First-principles data

At the r2SCAN meta-GGA level, a Zn atom (bonded to 3 O; 3.46 Å from the defect) at interstitial H (charge -1; as H on metal; nearest metals In at 1.7 Å, Zn at 3.0 Å, Ga at 3.2 Å, Zn at 3.4 Å and Zn at 3.5 Å) in a-InGaZnO$_{4}$ (cooling rate 270 K/ps) (remark: such values missed their lab check; a learned potential made the glass; usually not the lowest form at this charge) shows a ⁶⁷Zn quadrupolar coupling constant C_Q of 55.8 MHz and an EFG asymmetry parameter η of 0.30.
According to optB88-vdW//r2SCAN+rVV10, an inhibitor layer of aniline (bound by aniline + OH* → C6H6N* + H2O) on a-HfO$_{2}$ with a surface OH coverage of 6.7 per nm² (supercell area of 1.19 nm²) (remark: r2SCAN+rVV10 missed its lab check on layers' densities and losses; one patch of a glass that a learned potential made; the full layer is unfavourable at 200 °C and 100 Pa) has a reaction energy per added molecule from 3.3 to 4.2 per nm² of 0.55 eV and a reaction energy per added molecule from 4.2 to 5 per nm² of 1.20 eV.
At the ωB97M-V//ωB97X-D3(BJ) level, the RuBr(CO)$_{2}$⁻ + CO dissociation channel of gas-phase RuBr(CO)$_{3}$⁻ (remark: not checked against measurements; unsure, as CCSD(T) disagrees) shows a dissociation energy at 0 K of 1.24 eV.
At the r2SCAN+rVV10 level, monoclinic (P21/c) ZrO2 with Ti on 6.25% of the cation sites (stress-free, one quasi-random Zr30Ti2O64 cell) (remark: not checked against measurements) shows a polycrystalline bulk modulus in the Hill approximation of 166 GPa and an isotropic aggregate shear modulus, (G$_{V}$ + G$_{R}$)/2 of 90 GPa.
At the B3LYP-D4/C-PCM with 12 explicit outer waters level, aqueous [Au(C3H4N2)(H2O)3]³⁺ (square planar, singlet, ligand bound by 1 ring N, protonated at ring N; ligand, in any protonation state: imidazole) shows a mean Au–N_ring bond distance of 1.996 Å, a mean Au–O(aqua) distance of 2.007 Å, a count of donated hydrogen bonds to outer-sphere water of 6 and a number of hydrogen bonds donated to the solute by outer-shell water molecules of 1.
According to r2SCAN meta-GGA, the c-type screw dislocation threading along [0001] in InN (P6$_{3}$mc) (b = [0001], line direction [0001], lowest-energy core found, dislocation dipole with 20 Å core separation) (remark: not checked against measurements; the cell has little or no gap, so it may not be converged) has a minimum bond angle in the dislocation core of 60 deg and an upper limit of the bond-angle range at the core of 154 deg.
According to PBEsol ΔSCF on r2SCAN+rVV10 geometries, an Al atom (in C2H6Al; bonded to 2 C, and to 2 Ru of the surface) of reacted AlMe2Cl (split into C2H6Al (on Ru) and Cl (on Al and Ru)) on bare RuAl(110) (coverage 1.00 per nm²) (remark: not checked against measurements; other products may be lower) has a vacuum-referenced Al 2p3/2 BE shift (adsorbate-free substrate's work function added) from the vapor-phase Me2AlCl value for Al with bonds to 2 C and Cl of -2.96 eV.
At the HSE06+rVV10 on r2SCAN+rVV10 geometries level, single-atom W on a suspended graphene sheet with a 4N-substituted divacancy rim (remark: not checked against measurements; leaving the opening costs more) shows a through-plane migration barrier across the sheet from the landing site of 0.29 eV.
At the r2SCAN meta-GGA level, interstitial He diffusion in ordered Hf$_{0.5}$Zr$_{0.5}$O$_{2}$ (Pc) (an ordered alloy, path: the lowest for long-range travel within one plane, charge 0) (remark: a rival form or path lies close; not checked against measurements) shows an E$_{m}$(ΔV/V$_{0}$ = -1.5%, hydrostatic strain) of 1.351 eV, an E$_{m}$(ΔV/V$_{0}$ = +1.5%, hydrostatic strain) of 1.432 eV, a migration energy at -2% biaxial strain in the (001) plane of 1.135 eV, a migration energy at +2% biaxial strain in the (001) plane of 1.630 eV, a hopping barrier at ε = -1% under uniaxial stress σ ∥ [100] of 1.398 eV and a hopping barrier at ε = +1% under uniaxial stress σ ∥ [100] of 1.397 eV.
According to scalar-relativistic r2SCAN, a pair of neutral P and Mn atoms in vacuum (lowest state found, referenced to the free atoms) (remark: not checked against measurements) has a two-body interaction energy at 0.2 Å separation of 7228.2 eV, a two-body interaction energy at 0.25 Å separation of 4628.0 eV, a two-body interaction energy at 0.3 Å separation of 3037.0 eV, a two-body interaction energy at 0.35 Å separation of 2056.9 eV, a two-body interaction energy at 0.4 Å separation of 1445.1 eV and a two-body interaction energy at 0.45 Å separation of 1045.2 eV.
According to harmonic transition-state theory on rev-vdW-DF2, the reaction CH2CHCCH2O* + O* → CHCHCCH2O* + OH* on Ru(10-15) (remark: this method missed its lab check on barriers) has a log10 of the forward rate coefficient in s⁻¹ per surface site at 200 °C, for unit coverages of the reactants of -0.7, a log10 of the forward rate coefficient in s⁻¹ per surface site at 300 °C, for unit coverages of the reactants of 1.7, a log10 of the forward rate coefficient in s⁻¹ per surface site at 400 °C, for unit coverages of the reactants of 3.4 and a log10 of the reverse rate constant in s⁻¹ at 300 °C, per site at unit coverages of 1.4.
At the r2SCAN+rVV10 level, single Sr atom on freestanding pristine monolayer GaS (remark: not checked against measurements) shows a barrier to cross the sheet from its most stable binding site of 3.33 eV.
According to ωB97X-D3(BJ), the post-reaction complex for the gas-phase ligand metathesis NbI$_{5}$ + Zn(C$_{2}$H$_{5}$)$_{2}$ → Nb(C$_{2}$H$_{5}$)I$_{4}$ + Zn(C$_{2}$H$_{5}$)I (singlet state) has an entropy with respect to the infinitely separated reactants (298 K, 1 bar) of -178.6 J/(mol K), a length of the shorter additional bond between the reactants (Nb-H) of 2.32 Å, a Mayer bond order of the shorter additional Nb-H bond between the two reactants of 0.15, a Nb–H bond length for the longer additional bond between the two reactants of 2.34 Å, a MBO(Nb–H) for the longer additional inter-reactant bond of 0.15 and a length of the shorter additional bond between the reactants (I-Zn) of 2.70 Å.
At the CCSD(T)//ωB97X-D3(BJ) level, the gas-phase dissociation BCl2(NSi2H6) → BCl(NSi2H6) + Cl (remark: not checked against measurements) shows a 0 K bond dissociation energy of 5.10 eV.
At the r2SCAN meta-GGA level, Te_Sb at the (111) intrinsic stacking fault in GaSb (F$\bar{4}$3m) (q = +1) shows a tellurium Bader net charge at the nearest site to the fault plane of -0.56 e, a shortest interatomic distance from Te at the site adjacent to the fault plane (closest site) of 2.764 Å, a Bader charge of Te far from the fault of -0.55 e and a distance between Te and its closest neighboring atom, far from the fault of 2.762 Å.
According to PBEsol + Boltzmann transport with a constant mean free path, antiperovskite InLa$_{3}$N (crystal structure from r2SCAN) (remark: the same calculation in r2SCAN missed its lab check; without dispersion, so weakly bound layers or chains may lie too far apart) has an ordinary Hall effect (OHE) coefficient at 295 K (weak field, negative for electrons) of -0.134 ×10⁻¹⁰ m³/C.
According to r2SCAN-D4//rev-vdW-DF2, ZnCl$_{2}$ in solid form (framework structure, space group I-42d, 2 formula units per primitive cell) (remark: the same calculation in rev-vdW-DF2 missed its lab check on differences between like compounds; melting and decomposition are ignored) has a log10 VP (Pa, 25 °C) of -11.7, a log10 VP (Pa, 250 °C) of -0.9, a log10 VP (Pa, 300 °C) of 0.3, a log10 VP (Pa, 350 °C) of 1.4 and a subl. temp. (VP = 1 mmHg) of 666 K.
At the a mean-field microkinetic model on r2SCAN+rVV10//rev-vdW-DF2 (worse than guessing on published processes) level, thermal ALD of NbSi2 on Si-terminated NbSi2(10-12) from NbBr5, then SiH2I2 (doses: 10 Pa for 2 s then 100 Pa for 10 s, with 5 s purges) (remark: this model missed its lab check; some by-products' volatility is assumed; saturation is unsure, as dense layers rebuild the surface; etching; that may be false, as this functional puts deposition too far uphill; the amount may depend on the film's assumed reach) shows a net Nb growth per cycle at 300 °C of -5.0 atoms/nm², a net Si growth per cycle at 300 °C of -10 atoms/nm², a net Nb growth per cycle at 400 °C of -5.0 atoms/nm² and a net Si growth per cycle at 400 °C of -10 atoms/nm².
At the HSE06-D3(BJ) on r2SCAN+rVV10 geometries level, one NO molecule on suspended single-layer h-BN with a tetravacancy (one N plus its three neighbors) whose 6 edge atoms are substituted with O (remark: r2SCAN+rVV10 missed its lab check on the few such cases measured) shows an adsorption energy (in its physisorption well on the way in, negative if bound) of -0.144 eV and an adsorption energy (in its physisorption well on the way out, negative if bound) of -0.070 eV.
At the DD-RSH-CAM level, Ta$_{\mathrm{Ga}}$ in ordered Ga$_{0.125}$Al$_{0.875}$N (Cm) (atomically ordered alloy) (remark: spin-orbit coupling matters here, and is left out; less sure for a partly filled d or f shell) shows an ε(2+/+) − E$_{v}$ of 3.82 eV, an E$_{c}$ − ε(2+/+) of 2.17 eV, an ε(+/0) − E$_{v}$ of 4.53 eV, a donor ionization energy (+/0) of 1.45 eV, an acceptor ionization energy (0/-) of 5.71 eV and an E$_{c}$ − ε(0/-) of 0.27 eV.
According to DFT (PBEsol), polar orthorhombic (Pca21) Hf0.5Zr0.5O2 ((001) film at -2% biaxial strain, one quasi-random Hf16Zr16O64 cell, single domain, axis 1 the long one and 3 along the polarization as counted from fluorite) (remark: not checked against measurements) has an elastic constant C$_{44}$ of 90 GPa, an elastic constant C$_{55}$ of 100 GPa and an elastic constant C$_{66}$ of 146 GPa.
According to r2SCAN+rVV10, Sn_5/hydroxylated α-Al$_{2}$O$_{3}$(0001) with 15.3 μ-OH per nm² (lowest-energy structure lying parallel to the surface) (remark: may include a change of the surface itself; the flat form isn't level) has a shortest Sn-Sn bond length in the cluster of 2.82 Å, a shortest bond length to surface O of 2.47 Å, a Σq_Bader over the cluster atoms of 0.12 e, a sum of the Hirshfeld spin moments of the cluster atoms of 0.0 μB and a metal–support adhesion energy of the whole cluster, with the free cluster held in its adsorbed shape (positive if bound) of 1.78 eV.
At the r2SCAN+rVV10 level, a full inhibitor layer of trichloro(propyl)silane (bound by Si(nPr)Cl3 + H* → SiC3H7Cl2* + HCl) on a-Si$_{3}$N$_{4}$ with 4.3 NH$_{2}$/nm² and 4.3 NH/nm² (surface cell area 1.16 nm², 2.6 molecules nm⁻²) (remark: one patch of a glass that a learned potential made; sensitive to the site; the slab has a lower form) shows a mean d(Si-N) of the bonds to the surface of 1.69 Å, a mean Bader charge of the largest adsorbed fragment of a molecule of 0.77 e and an inhibitor-induced change in the dipole moment of the cell, relative to the uninhibited surface, positive if its positive end points away from the surface of -0.37 e Å.
At the PBE0-D3(BJ)//ωB97X-D3(BJ) level, gaseous In(allyl)2 (name: bis(allyl)indium) (remark: not checked against measurements) shows a vertical IP of 6.54 eV, an adiabatic ionization potential of 6.03 eV, a vertical electron affinity (VEA) of 1.35 eV, an adiabatic electron affinity of 1.79 eV and a vertical detachment energy of the anion of 1.94 eV.
At the r2SCAN + T-matrix and Boltzmann transport level, Mn on a lattice site in cubic diamond (C) (q = +1, S = 2/2, without phonon–carrier scattering, n_def = 1×10²⁰ cm⁻³) (remark: this method missed its lab check on dopants that give free carriers; leaves out scattering by the defect's spin or reorientation) shows a 200 K lattice thermal conductivity of 956 W m⁻¹ K⁻¹, a 400 K lattice thermal conductivity of 503 W m⁻¹ K⁻¹ and a 600 K lattice thermal conductivity of 431 W m⁻¹ K⁻¹.
According to B2GP-PLYP-D3(BJ)//ωB97X-D3(BJ), the reaction W(CO)$_{4}$(g) + e⁻ → W(CO)$_{3}$⁺(g) + CO(g) + 2e⁻ (remark: not checked against measurements) has a thermodynamic threshold energy at 0 K of 10.20 eV.
At the HSE06 on r2SCAN geometries level, an H on metal at interstitial H (charge -1) in amorphous indium gallium oxide with an atomic In:Ga ratio of 1:1 (remark: such values missed their lab check, which had only other elements; a learned potential made the glass; some sites include a lasting rearrangement of the glass; most sites probably have a lower form) shows an unsigned quadrupolar coupling C_Q of the ²H nucleus, average of 16 sites of 0.071 MHz, a ²H nuclear quadrupole coupling constant C_Q (absolute value, minimum over 16 sites) of 0.042 MHz, an upper end of the range of ²H C_Q magnitudes at 16 sites of 0.108 MHz, a spread (1 s.d.) in the absolute value of the nuclear quadrupole coupling constant C_Q of ²H among 16 sites of 0.020 MHz, a size of the quadrupole coupling C_Q of ²H (mean over the 3 sites where it's bonded to 2 In) of 0.059 MHz and a size of the quadrupole coupling C_Q of ²H (mean over the 8 sites where it's bonded to 1 In and 1 Ga) of 0.083 MHz.
According to ωB97M-V//PBE0-D3(BJ), the gas-phase reaction Hhfac → CF3CCC(CF3)O + H2O (Hhfac: hexafluoroacetylacetone (enol), hfac: hexafluoroacetylacetonate) (remark: this method missed its lab check on main-group barriers) has an activation enthalpy at 298 K (one step) of 347.9 kJ/mol.
According to B2GP-PLYP-D3(BJ)//ωB97X-D3(BJ), cleavage of the AlCl₃–C₂H₄ bond in gas-phase AlCl₃(C₂H₄) (remark: not checked against measurements) has a 0 K bond dissociation energy of 0.54 eV.
According to transition-state theory on RPBE with r2SCAN+rVV10's prefactor, a lone Cu adatom on an Ta-doped Cu(100) surface (1/4 of top-layer sites substituted) (remark: not checked against measurements; the adatom is partly embedded, or the surface buckles under it; the added element's arrangement is assumed) has an adatom hop rate per path along the easy diffusion direction at 25 °C of 250000 s⁻¹, an adatom hop rate per path along the easy diffusion direction at 100 °C of 7e+06 s⁻¹, an adatom hop rate per path along the easy diffusion direction at 250 °C of 3.2e+08 s⁻¹ and an adatom hop rate per path along the easy diffusion direction at 400 °C of 2.7e+09 s⁻¹.
According to binary-encounter-Bethe (BEB) theory on Hartree-Fock orbitals with an ωB97M-V threshold, gaseous Hf(NMe2)2(OiPr) (name: bis(dimethylamido)(isopropoxo)hafnium) (remark: not checked against measurements; Hartree-Fock's electronic state may differ from DFT's) has a total electron impact ionisation cross-section at 50 eV of 27.7 Å², a total electron impact ionisation cross-section at 70 eV of 29.5 Å², a total electron impact ionisation cross-section at 100 eV of 28.8 Å², a total electron impact ionisation cross-section at 200 eV of 23.0 Å², a total electron impact ionisation cross-section at 500 eV of 13.6 Å² and a total electron impact ionisation cross-section at 1000 eV of 8.25 Å².
According to DFT (PBEsol), rutile TiO$_{2}$ with 1 Sc_Ti and 1 Li_i per 8-f.u. cell (minimum-energy configuration among those examined, no residual stress, sp. gr. P1, rutile parent-cell axes (a ≤ b)) (remark: not checked against measurements; functionals disagree on whether it's polar; undoped rutile TiO2 comes out much too soft; includes local shifts around the defects) has a site-averaged Ti polar displacement δ$_{a}$ of 0.015 Å, an average polar displacement of Ti along b of 0.034 Å and a mean polar displacement Δ_Ti along c of 0.013 Å.